Computed values

LaScAu (space group P4/nmm) | r2SCAN | plasma frequency 3.59 eV | rms Fermi velocity 3.88 ×10⁵ m/s | resistivity times mean free path 15.6 ×10⁻¹⁶ Ω m² | lowest plasma frequency 3.11 eV | highest plasma frequency 4.41 eV | resistivity times mean free path along best axis 11.5 ×10⁻¹⁶ Ω m²
orthorhombic CaN3Zr2 (space group Immm, No. 71) | r2SCAN | plasma frequency 3.01 eV | rms Fermi velocity 2.99 ×10⁵ m/s | resistivity times mean free path 22.0 ×10⁻¹⁶ Ω m² | lowest plasma frequency 2.35 eV | highest plasma frequency 3.56 eV | resistivity times mean free path along best axis 15.2 ×10⁻¹⁶ Ω m²
tetragonal IrZn3 (space group I4/mmm, No. 139) | r2SCAN | plasma frequency 5.43 eV | rms Fermi velocity 7.08 ×10⁵ m/s | resistivity times mean free path 12.2 ×10⁻¹⁶ Ω m² | lowest plasma frequency 5.42 eV | highest plasma frequency 5.45 eV | resistivity times mean free path along best axis 11.5 ×10⁻¹⁶ Ω m²
cubic AcO12Pa3Rb4 (space group Im-3m, No. 229) | r2SCAN | plasma frequency 2.38 eV | rms Fermi velocity 3.08 ×10⁵ m/s | resistivity times mean free path 29.4 ×10⁻¹⁶ Ω m² | spin polarisation of current -25 %
rhombohedral AlSr (space group R-3m, No. 166) | r2SCAN+rVV10 | plasma frequency 2.20 eV | rms Fermi velocity 4.08 ×10⁵ m/s | resistivity times mean free path 44.8 ×10⁻¹⁶ Ω m² | lowest plasma frequency 1.49 eV | highest plasma frequency 2.48 eV | resistivity times mean free path along best axis 36.4 ×10⁻¹⁶ Ω m²
monoclinic As2MgNi2 (space group C2/m, No. 12) | r2SCAN | plasma frequency 4.63 eV | rms Fermi velocity 5.41 ×10⁵ m/s | resistivity times mean free path 13.0 ×10⁻¹⁶ Ω m² | lowest plasma frequency 3.97 eV | highest plasma frequency 5.30 eV | resistivity times mean free path along best axis 10.5 ×10⁻¹⁶ Ω m²
YZrAs (space group P4/nmm) | r2SCAN | plasma frequency 3.53 eV | rms Fermi velocity 4.53 ×10⁵ m/s | resistivity times mean free path 19.5 ×10⁻¹⁶ Ω m² | lowest plasma frequency 2.19 eV | highest plasma frequency 4.04 eV | resistivity times mean free path along best axis 15.3 ×10⁻¹⁶ Ω m²
IrGaB (space group Cmcm) | r2SCAN | plasma frequency 4.05 eV | rms Fermi velocity 5.26 ×10⁵ m/s | resistivity times mean free path 17.2 ×10⁻¹⁶ Ω m² | lowest plasma frequency 3.01 eV | highest plasma frequency 5.35 eV | resistivity times mean free path along best axis 11.5 ×10⁻¹⁶ Ω m²